[RPBE on rescaled rev-vdW-DF2 geometries] O diffusion toward the bulk at the Ir(111) surface, O overlayer of areal density 5.2 nm⁻² (3 atoms per cell), most weakly held atom penetrating from its optimal site no more than 2.15 Å beneath the surface to its optimal site 2.15 to 4.3 Å beneath it, remainder left adsorbed (remark: not checked against measurements; not the effective barrier, as the route passes a lower minimum that would trap the atom): ETS − EIS without zero-point energy = 2.73 eV
[RPBE on rescaled rev-vdW-DF2 geometries] fluorine in-diffusion at the Si/Ti-terminated C54-TiSi2(131) surface, axes a < b < c, the most weakly bound atom of an adsorbed layer of 9.5 F atoms/nm² (7 per cell), with the others left on the surface, from its most stable site up to 2.15 Å deep to that 2.15 to 4.3 Å deep (remark: not checked against measurements; metastable, as a structure with a displaced host atom lies over 1 eV lower; the saddle leads to a state with a displaced host atom; not the effective barrier, as the route passes a lower minimum that would trap the atom): ETS − EIS without zero-point energy = 0.84 eV
[r2SCAN+rVV10 on rescaled rev-vdW-DF2 geometries] outward diffusion of O at the Si-terminated Mo3Si(110) surface, the most weakly bound atom of an adsorbed layer of 4.4 O atoms/nm² (3 per cell), with the others left on the surface, from its most stable site 2.15 to 4.3 Å deep to that up to 2.15 Å deep (remark: not checked against measurements; not the effective barrier, as the route passes a lower minimum that would trap the atom): ETS − EIS without zero-point energy = 0.48 eV
[rev-vdW-DF2] inward transport of atomic oxygen at the ZrSi2 (021) facet terminated by silicon, axes c < a < b, 1.6 O atoms/nm², from its most stable site up to 2.58 Å deep to that 2.58 to 5.16 Å deep (remark: not checked against measurements; not the effective barrier, as the route passes a lower minimum that would trap the atom): ETS − EIS without zero-point energy = 1.10 eV